{"formula": "Be3Rh2Co2Si", "sg": "P-4m2", "case": "partner: Cu(001)", "xc": "r2SCAN", "W_adh with Cu(001) (DFT, r²SCAN) [J/m^2]": 3.22}
{"formula": "W4VB3", "sg": "Cmcm", "xc": "r2SCAN", "W_adh with Cu(001) (DFT, r²SCAN) [J/m^2]": 3.51}
{"formula": "AlB2-type HfB2", "case": "partner: Cu(001)", "xc": "r2SCAN", "W_adh with Cu(001) (DFT, r²SCAN) [J/m^2]": 3.31, "ratio of work of adhesion to work of cohesion for the interface with Cu(001) (DFT-r2SCAN)": 0.95, "specific interfacial energy in contact with copper (001) using the r2SCAN functional [J/m^2]": 2.23}
{"formula": "Ta2N3F", "sg": "Amm2", "case": "partner: Cu(001)", "xc": "r2SCAN", "W_adh with Cu(001) (DFT, r²SCAN) [J/m^2]": 0.11, "ratio of work of adhesion to work of cohesion for the interface with Cu(001) (DFT-r2SCAN)": 0.03, "specific interfacial energy in contact with copper (001) using the r2SCAN functional [J/m^2]": 1.93}
{"formula": "TaB", "sg": "Cmcm", "case": "partner: Cu(001)", "xc": "r2SCAN", "W_adh with Cu(001) (DFT, r²SCAN) [J/m^2]": 3.50, "ratio of work of adhesion to work of cohesion for the interface with Cu(001) (DFT-r2SCAN)": 1.00, "specific interfacial energy in contact with copper (001) using the r2SCAN functional [J/m^2]": 2.35}